DFT results

FePd3Au [C2/c], neutral Fe vacancy, 30-atom cell by r²SCAN => mean outward displacement of first-shell atoms from the defect site 0.002 Å, largest displacement of a host atom 0.057 Å
MgMnBi2S4Cl2 [No. 12], neutral V(S) (4-fold site), supercell size: 30 atoms by HSE (remark: not the ground state) => computed widest DOS gap near the Fermi level E_F 1.598 eV, computed electronic gap between occupied and empty levels 1.598 eV, total magnetization of the cell 15 μ_B, maximum spin magnetic moment on a single atom 4.535 μ_B
Ba8IrO2 [No. 2] by r²SCAN+D3(BJ)-ATM => DOS near E_F (about ±0.4 eV) 0.841 states/eV per atom
WCo [No. 166], (10-10) face, thickness t = 4.6 Å by GGA-PBEsol => net magnetic moment μ 0.20 μB per atom
Gd2SCl4 [C2/c], (001) surface, 10.3 Å film by GGA-PBEsol => IP 7.49 eV
MgHfZrPd [P4mm], (110) surface, 11.5 Å film by r²SCAN+SOC => DOS near E_F (about ±0.2 eV) 0.753 states/eV per atom
Cu3Zn [No. 221] by AM05 => computed energy gap 0.00 eV
ordered PbS0.5Se0.5 [No. 8], neutral H(i), 36-atom supercell, referenced to the pure elements by GGA-PBEsol => formation energy 0.95 eV
Cs2TeOF4 [No. 63], Sb(Te), 1 in every 4 substituted by r²SCAN+D3(BJ)-ATM => computed widest DOS gap near the Fermi level E_F 3.158 eV, computed electronic gap between occupied and empty levels 1.362 eV
Ga4Al4Te3Se5 [No. 156], As(Te) (site 1 of 3), 1 in every 9 substituted by rVV10 => computed electronic gap between occupied and empty levels 0.000 eV
NbRu5Si4 [No. 123] by HSE (remark: doubtful) => DOS near E_F (about ±0.2 eV) 0.268 states/eV per atom
CsScHgF6 [No. 149], neutral F(i), supercell size: 27 atoms by GGA-PBEsol => total magnetization of the cell 1 μ_B, maximum spin magnetic moment on a single atom 0.240 μ_B
ZnCdHg4S2Se4 [No. 8] by HSE (remark: doubtful: it includes the strain energy of another functional's geometry) => excess enthalpy over a mechanical mixture of Cmc21 CdHg2SSe2 and Cmc21 ZnHg2SSe2 2.562 meV atom⁻¹
TaNb2WP4 [No. 25], neutral Ta(Nb) (site 1 of 2), supercell size: 32 atoms by r²SCAN => mean outward displacement of first-shell atoms from the defect site -0.003 Å, largest displacement of a host atom 0.004 Å
Co6Ga5Ge [No. 65] by HSE03 => computed energy gap 0.00 eV
BaCu2Ga5 [No. 71], (010) face, thickness t = 7.1 Å by HSE => DOS near E_F (about ±0.2 eV) 0.270 states/eV per atom
CSnPb2 [No. 31] by rev-vdW-DF2 (remark: doubtful: it includes the strain energy of another functional's geometry) => excess enthalpy over a mechanical mixture of Pmmn CPb3 and Pmmn CSn3 30.24 meV atom⁻¹
Zr3TiAu4In8 [I4/mmm] by SOGGA => average volume per atom 19.5 Å3/atom
Ca4AuSnN2 [No. 38], (010) face, thickness t = 7.0 Å by HSEsol => computed energy gap 0.00 eV
Cu3AsS4 [P-43m], Ge substituting for As, 1 in 4 by PET-MAD-S 1.6 (machine-learned potential) => substitution energy -1.25 eV
Y3GeTe2 [No. 164], neutral B(i), supercell size: 24 atoms by GGA-PBEsol => DOS near E_F (about ±0.4 eV) 0.374 states/eV per atom
TaNb2Mo3 [No. 38], (010) face, thickness t = 4.8 Å by HSEsol => work function φ 3.76 eV
Ti2WP2 [No. 127] by MS2 => DOS near E_F (about ±0.4 eV) 0.554 states/eV per atom
Zr2TaC2N [No. 156], Si(C) (next to 3 Ta and 3 Zr), 1 in every 8 substituted by SCAN => DOS near E_F (about ±0.4 eV) 0.233 states/eV per atom
copper titanate [No. 2], neutral V(Ti), supercell size: 30 atoms by GGA-PBEsol (remark: doubtful: the moment doesn't fit the electron count, so bands are partly filled on this k-mesh) => total magnetization of the cell 0.723 μ_B, maximum spin magnetic moment on a single atom 0.411 μ_B
manganese ditelluride [No. 164] by rVV10 => DOS near E_F (about ±0.4 eV) 0.649 states/eV per atom, electron spin polarization in an energy window around E_F -0.10 %, maximum spin magnetic moment on a single atom 3.320 μ_B [measured: MnTe2 (cubic, Pa-3): ordered moment 5 μB (for Mn, 4.2 K)]
RuIr2Co2 [No. 166], (0001) face, thickness t = 10.5 Å by GGA-PBEsol => net magnetic moment μ 0.55 μB per atom
SrCu2Sn [No. 194], (10-10) face, thickness t = 7.6 Å by rev-vdW-DF2 => computed energy gap 0.00 eV
SrLaPt2As2 [No. 164], (11-20) face, thickness t = 6.4 Å by GGA-PBEsol => work function φ 3.92 eV
LiBa2ReN4 [No. 11], W(Re), 25% W-doped by mTASK => total magnetization of the cell 1 μ_B, maximum spin magnetic moment on a single atom 0.539 μ_B
Ba2SnTe3 [No. 164], (11-20) face, thickness t = 9.5 Å by DFT-LDA => EA 2.45 eV
Te4O9 [No. 148] by HSE => computed widest DOS gap near the Fermi level E_F 3.548 eV, computed electronic gap between occupied and empty levels 3.548 eV